PBEsol on HSE06 geometries gives Si at the B position next to a N vacancy in zinc blende BN (charge -1, spin 1/2, about C1 symmetry, nucleus: B with 4 N at 1.54 to 1.57 Å, 2.48 Å from the atom with the most spin) a ¹¹B isotropic HFCC of 11.8 MHz, a dipolar hyperfine coupling T of ¹¹B (A∥ = a_iso + 2T) of 1.79 MHz, an e²qQ/h for ¹¹B of -0.14 MHz and a spin-up minus spin-down electron count in the atom's Voronoi cell of 0.015 electrons.
LAK on r2SCAN geometries predicts that a Zn atom (neighbours O at 1.93, 1.95 and 2.05 Å; H at 1.72 Å; nearest metal Zn at 2.81 Å; 1.72 Å from the defect) at an O vacancy with one H 3.3 Å away (charge 0; as H on metal; the missing O was bonded to 1 In and 2 Zn; the metals nearest to the vacant site are In at 2.0 Å, In at 2.0 Å, In at 2.6 Å, In at 2.7 Å and In at 3.8 Å) in amorphous In-Zn-O with In:Zn = 2:1 (remark: not checked against measurements; a learned potential made the glass; it may ionize in a larger cell; the isotropic part lacks core polarization; this form is never the stable one in HSE06) has a ⁶⁷Zn isotropic hyperfine parameter A_iso of 21.9 MHz, a ⁶⁷Zn HFC tensor principal value of least magnitude of 18.8 MHz, an intermediate-magnitude principal value of the ⁶⁷Zn hyperfine tensor of 20.3 MHz and a ⁶⁷Zn hyperfine principal value (largest in magnitude) of 26.4 MHz.
DD-PBE0 on HSE06 geometries gives Y on Al's site next to interstitial N in wurtzite AlN (P63mc) (charge +2, spin 1/2, about C1 symmetry, nucleus: Y with 6 N at 2.11 to 3.10 Å, part of the defect, 2.35 Å from the atom with the most spin) (remark: the isotropic part lacks core polarization) a ⁸⁹Y Fermi contact coupling a_iso of 3.59 MHz and an Y-89 axial HFCC b (A∥ = a_iso + 2b) of -0.61 MHz.
r2SCAN+rVV10 gives the etch step (*O)2SiCl2 + HCl(g) + H2O(g) → (*O)SiCl3 + *OH + H2O(g) (HCl breaking the Si-O back bond, with H2O as the proton's relay; once the site has reacted with 1 HCl) on α-cristobalite SiO2(101) surface with a coverage of 4.9 Cl/nm² (1.63 nm² cell) a vacuum-referenced energy of the slab's highest occupied state after reaction and desorption of any volatile product of -7.98 eV, a vacuum-aligned lowest unoccupied level of the product slab, free of gaseous products of -1.76 eV and a Δμ⊥ per cell (outward positive, post-step minus pre-step surface, any gas product gone) of 0.17 e Å.
r2SCAN+rVV10 predicts that a Si dangling bond (backed by two Si and one O) near the interface of SiO2 on Si(001) (1.2 Å into the Si from interface 1, total charge 0, reaction: Si• + HF → Si-F + H) (remark: one path at one site in one model; not checked against measurements) has a ΔE of reaction, isolated reactants to isolated products of -0.39 eV.
G0W0@ωB97X-D3(BJ)//ωB97X-D3(BJ) gives gaseous GeMe2(NMe2) (name: (dimethylamido)dimethylgermanium) (remark: not checked against measurements) an IE of occupied level 7, numbered from the top with degenerate levels merged of 11.4 eV, an IE of occupied level 8, numbered from the top with degenerate levels merged of 13.0 eV, an IE of occupied level 9, numbered from the top with degenerate levels merged of 13.9 eV, an IE of occupied level 10, numbered from the top with degenerate levels merged of 14.2 eV, an IE of occupied level 11, numbered from the top with degenerate levels merged of 14.8 eV and an IE of occupied level 12, numbered from the top with degenerate levels merged of 15.1 eV.
ωB97M-V//ωB97X-D3(BJ) predicts that the product complex of the vapor-phase ligand redistribution InH2(CH3) + AlH3 → InH3 + AlH2(CH3) (singlet) (remark: not checked against measurements) has a ΔH(298 K) relative to separated reactants of -136.7 kJ mol⁻¹.
harmonic transition-state theory on optB88-vdW//rev-vdW-DF2 predicts that the reaction RhCl(CO)2* → RhCl(CO)* + CO* on Si-terminated MnP-type RhSi(011) (axes b < a < c) precovered with 20.2 Rh per nm² (1.58 nm² cell) (remark: the same calculation in rev-vdW-DF2 missed its lab check on clean surfaces' barriers; the surface itself rearranges; an adsorbed state may be short-lived; it may split as it lands; may be too fast, as any rise to the separated fragments isn't counted) has a log10 of the forward rate coefficient in s⁻¹ at 200 °C of 11.1, a log10 of the forward rate coefficient in s⁻¹ at 300 °C of 11.4 and a log10 of the forward rate coefficient in s⁻¹ at 400 °C of 11.6.
PBEsol on r2SCAN geometries gives Se on Hf's site at the I2 stacking fault on (0001) in Hf (P63/mmc) (remark: not checked against measurements; a lower structure may be missing) an E_seg at the site nearest the fault plane, negative for binding of -0.530 eV.
r2SCAN on HSE06 geometries predicts that Ga at the Al position next to Hf at the Al position in θ-Al2O3 (charge 0, spin 1/2, on the Al site with 4 O at a mean 1.77 Å and the Al site with 6 O at a mean 1.93 Å, about C1 symmetry, nucleus: Al with 6 O at 1.80 to 2.01 Å, 4.42 Å from the atom with the most spin) (remark: this charge is never the stable one; the isotropic part lacks core polarization) has a ²⁷Al Fermi contact coupling A_iso of 34.9 MHz and a ²⁷Al dipolar hyperfine coupling b (A∥ = a_iso + 2b) of 1.85 MHz.
DD-PBE0 on HSE06 geometries predicts that Al on Y's site next to Ca on Y's site in cubic Y2O3 (Ia-3) (charge 0, spin 1/2, on the Y site with 6 O at a mean 2.28 Å and the Y site with 6 O at a mean 2.28 Å, about C1 symmetry, nucleus: Ca with 6 O at 2.33 to 2.55 Å, part of the defect, 2.37 Å from the atom with the most spin) (remark: a lower, rearranged state exists; the isotropic part lacks core polarization) has an isotropic ⁴³Ca hyperfine coupling a of 2.61 MHz and an anisotropic ⁴³Ca hyperfine constant b (A∥ = a + 2b) of -0.15 MHz.
LAK with a full core hole on r2SCAN geometries gives an O atom (neighbours In at 2.03 Å (which has 4 O), Zn at 2.07 Å (5 O), In at 2.08 Å (5 O); 2.81 Å from the defect) at an O vacancy (charge 0; the missing O was bonded to 4 In; nearest metals In at 2.0 Å, In at 2.1 Å, In at 2.5 Å, In at 2.7 Å and Ga at 3.4 Å) in amorphous In-Ga-Zn-O (In:Ga:Zn = 4:1:1) (1 eV broadening, energy scale calibrated to ZnO's measured peak) (remark: such values missed their lab check; a learned potential made the glass) an O K-edge XANES onset energy at σ = 0.25 Mb of 530.66 eV, a normalized first moment of the O K-edge XAS spectrum over 528–548 eV of 538.28 eV, an O K-edge XAS peak position (1st of 3 peaks) of 533.7 eV, an O K-edge NEXAFS peak energy (2nd peak out of 3) of 542.3 eV and an O K-edge XANES peak position (peak 3 of 3) of 547.4 eV.
HSE predicts that W at the Hf position next to Y at the Hf position in ordered Hf0.5Zr0.5O2 (Pc, monoclinic) (an ordered alloy, in its lowest form at each charge) (remark: the supercell may bias an open shell's anisotropy; not checked against measurements) has a variation in defect formation energy with Fermi level at the top of the valence band, charge state -1, isotropic volume change of -1.5% of 96 meV, a variation in defect formation energy with Fermi level at the top of the valence band, charge state -1, isotropic volume change of +1.5% of -85 meV, an E_form(ε_biax = -2%) − E_form(ε_biax = 0), (001) plane, q = -1, EF = EV of 140 meV, an E_form(ε_biax = +2%) − E_form(ε_biax = 0), (001) plane, q = -1, EF = EV of -130 meV, a change in defect formation energy at -1% strain under uniaxial stress along [100], charge state -1, Fermi level at the VBM of -10 meV and a change in defect formation energy at +1% strain under uniaxial stress along [100], charge state -1, Fermi level at the VBM of 8 meV.
dielectric-dependent range-separated hybrid r2SCAN gives lanthanum atom replacing molybdenum in a free-standing 2H-MoSe2 monolayer (remark: a further charge may be stable; a charge is only barely stable) a stable charge state, max. of 1 e and a lower limit of the stable charge-state range of -2 e.
ωB97M-V//r2SCAN+rVV10 gives C2H4/GaAs(110), clean surface (coverage 0.74 per nm², intact) (remark: the same calculation in r2SCAN+rVV10 missed its lab check) a binding energy to the surface (negative if bound) of -0.53 eV.
r2SCAN + one-dimensional multiphonon theory with HSE06 coupling predicts that S at the C position next to a N interstitial in 4H-SiC (P63mc, hexagonal) (on the hexagonal site of C, net spin 1 μB at charge 0 and 0 μB at charge -1, in a metastable form at charge 0) (remark: one charge is never the lowest (negative U); from an extrapolated curve; such values missed their lab check badly, and real capture can be far faster) has an electron trapping cross-section at 300 K, direct multiphonon mechanism, trap charge 0 before capture of 4.7e-18 cm².
r2SCAN on r2SCAN+rVV10 geometries predicts that a surface Hf atom (bonded to 5 O, and to C of the adsorbate; 0.7 Å below the adsorbate-free surface's top heavy atom) beside intact adsorbed InMe3 on bare (001) surface of monoclinic HfO2 (coverage 0.95 per nm²) (remark: the surface is metastable, as it has a lower form) has a Hf Bader charge (ground state) of 2.56 e and a q_Bader(Hf) with the core hole (hole charge included) of 2.63 e.
PBEsol on HSE06 geometries predicts that Fe at the Ga position next to Sc at the Ga position in wurtzite GaN (P63mc, hexagonal) (charge 0, spin 5/2, about C1 symmetry, nucleus: Ga with 4 N at 1.94 to 1.95 Å, 3.16 Å from the atom with the most spin, mean of 2 alike) (remark: the isotropic part lacks core polarization) has a gallium-69 contact hyperfine constant of 10.2 MHz and a ⁶⁹Ga anisotropic hyperfine parameter b (A∥ = a + 2b) of 1.17 MHz.
r²SCAN predicts that an O atom (bonded to 3 In and 1 Ga; 3.51 Å from the defect) at interstitial H (charge +1; as a hydroxyl; nearest metals In at 2.5 Å, In at 2.5 Å, In at 2.6 Å, In at 2.9 Å and Ga at 3.0 Å) in amorphous In-Ga-O with In:Ga = 2:1 (remark: not checked against measurements; a learned potential made the glass; without the cell's charged background, about 0.2 eV higher per unit of positive charge; with the core hole its sign may differ) has an O 1s BE shift (initial state only) vs. mean O BE of the defect-free film of 0.27 eV and an O 1s BE shift (initial state only, same atom, defective minus pristine) of 0.00 eV.
PBE0-D3(BJ)/SMD//B3LYP-D4 with no outer waters predicts that the aqueous conversion of [Co(C7H6N2)(OH)(H2O)3]⁺ (trigonal bipyramidal, quartet, ligand bound by 1 ring N, protonated at ring N) to [Co(C7H5N2)(H2O)5]⁺ (octahedral, quartet, ligand bound by 1 ring N) (balanced by liquid water; ligand, in any protonation state: benzimidazole) (remark: not checked against measurements) has a standard-state Gibbs free energy change (25 °C) of 9.2 kJ mol⁻¹.
RPBE on rescaled r2SCAN geometries predicts that a Cl interstitial in TaSi2 (P6222, hexagonal) (under 1 bar of Cl2, if no compound forms) (remark: not checked against measurements) has a base-10 logarithm of the solid solubility of chlorine at 100 °C in atoms per matrix atom of -95.3, a base-10 logarithm of the solid solubility of chlorine at 400 °C in atoms per matrix atom of -54.8 and a base-10 logarithm of the solid solubility of chlorine at 800 °C in atoms per matrix atom of -36.0.
HSE predicts that Bi on Al's site in rhombohedral LaAlO3 (R-3c) (in its lowest form at each charge) (remark: rough, as the host's stress is far from linear; not checked against measurements) has a formation energy change ΔE_form of the defect in charge state 0 for a -1.5% hydrostatic change in cell volume of 588 meV, a formation energy change ΔE_form of the defect in charge state 0 for a +1.5% hydrostatic change in cell volume of -576 meV, a change in defect formation energy at +2% biaxial strain in the (001) plane for charge state 0 of -1454 meV and a formation energy change ΔE_form of the defect in charge state 0 (uniaxial stress ∥ [100], -1% strain) of 205 meV.
RPBE-D3//r2SCAN+rVV10 predicts that N2 adsorbed on hydroxylated β-Ga2O3(010), with 5.8 terminal OH and 5.8 bridging OH per nm² (coverage 0.73 per nm², intact) (remark: not checked against measurements) has a binding energy to the surface (negative if bound) of -0.16 eV.
r2SCAN with semicore states predicts that an O atom (bonded to 2 Ga and 1 Zn at 1.81 to 1.96 Å) in amorphous In-Ga-Zn oxide (In:Ga:Zn = 1:4:1) (defect-free, quenched sample 5) (remark: such values missed their lab check; a learned potential made the glass) has a NQCC C_Q for ¹⁷O of 6.16 MHz.
ωB97X-D3(BJ) predicts that the reaction Hf(CH3O)4(g) + SiH3N(CH3)2(g) → Hf(N(CH3)2)(CH3O)3(g) + SiH3OCH3(g) (ligand exchange) has a singlet-path TS entropy at 298 K and 1 bar with respect to infinitely separated reactants of -179.5 J/(mol K) and a ZPE(TS) − ZPE(reactants), singlet path, reactants at infinite separation of 5.6 kJ mol⁻¹.
r²SCAN predicts that Ni in the core of the Σ13 (510)[001] STGB in FCC Cu (1.02 solute atoms per nm²) (remark: this method missed its lab check; the solute's site lies off the boundary plane) has an energy change on moving the solute from its most stable bulk Cu site to the most stable segregation site (negative if bound) of 0.01 eV.
binary-encounter-Bethe (BEB) theory on G0W0 levels//ωB97X-D3(BJ) predicts that gaseous Zn(OAc) (name: (acetato)zinc) (remark: not checked against measurements) has a total EI cross section (70 eV) of 10.5 Å², a total EI cross section (100 eV) of 10.7 Å², a total EI cross section (200 eV) of 9.36 Å², a total EI cross section (500 eV) of 6.12 Å² and a total EI cross section (1000 eV) of 3.92 Å².
r²SCAN gives an O atom (bonded to 1 In, 1 Ga and 1 Zn; 3.71 Å from the defect) at interstitial H (charge -1; as a hydroxyl; nearest metals Ga at 2.3 Å, Zn at 2.5 Å, Ga at 2.5 Å, Ga at 2.8 Å and Zn at 3.0 Å) in amorphous In-Ga-Zn oxide (In:Ga:Zn = 1:1:2) (remark: such values missed their lab check; a learned potential made the glass; metals trap two of the electrons, and in HSE06 such forms are almost never as stable as charge +1; includes a lasting rearrangement of the glass; the sign means little, as η is near 1) a NQCC C_Q for ¹⁷O of 5.67 MHz and a ηQ of 0.95.
r²SCAN predicts that S_As substitutional defect at a 30° Shockley partial with Al core in AlAs (F-43m, cubic) (Burgers vector 1/6⟨112⟩, line along ⟨110⟩, glide plane (111), core structure: glide set, with its core atoms paired along the line, one defect per 16.1 Å of line) (remark: this method missed its lab check in Si; includes the potential of a charged line, which depends on the cell) has a binding energy to the dislocation (positive = attractive) at a Fermi level 0.69 eV above the VBM of 0.53 eV and a binding energy to the dislocation (positive = attractive) at a Fermi level 1.4 eV above the VBM of 0.53 eV.
PBE0-D3(BJ)/SMD//B3LYP-D4 predicts that the aqueous cleavage of the Si-Si bond of SiF-Si at a corner of a ten-atom cage cut from silicon and capped with H, as on a (111) face (a cluster model of silicon) by HF2⁻ with NH4⁺ (3 further explicit waters, etchant at 1 mol/L, its parts already together, associative path) (remark: this method missed its lab check; no saddle was found, so a constrained structure stands in for it) has a ΔG_TS2 (Si-Si breaking, T = 25 °C, relative to the free reactants) of 93.5 kJ mol⁻¹.
r2SCAN with a full core hole predicts that an O atom (neighbours Ga at 1.97 Å (which has 5 O), In at 2.17 Å (5 O), In at 2.32 Å (5 O), In at 2.33 Å (5 O)) in amorphous In-Ga-Zn-O (In:Ga:Zn = 2:2:1) (defect-free, quenched sample 6, 1 eV broadening, energy scale calibrated to ZnO's measured peak) (remark: such values missed their lab check; a learned potential made the glass) has an O K-edge XANES onset energy at σ = 0.25 Mb of 531.65 eV, a normalized first moment of the O K-edge XAS spectrum over 528–548 eV of 538.16 eV, an O K-edge XAS peak position (1st of 3 peaks) of 532.9 eV, an O K-edge NEXAFS peak energy (2nd peak out of 3) of 535.0 eV and an O K-edge XANES peak position (peak 3 of 3) of 537.6 eV.
CCSD(T)//ωB97X-D3(BJ) gives the vapor-phase conversion of CuI and N2O to CuOI and N2 via oxygen transfer (remark: the same calculation in ωB97M-V missed its lab check on activation energies; a large T1 diagnostic; a far lower saddle may exist; its basis overbinds saddles with such heavy atoms, so the barrier is probably too low) an enthalpy of the transition state at 298 K relative to the separated reactants for step 1 of 2 on the triplet pathway of 200.5 kJ mol⁻¹.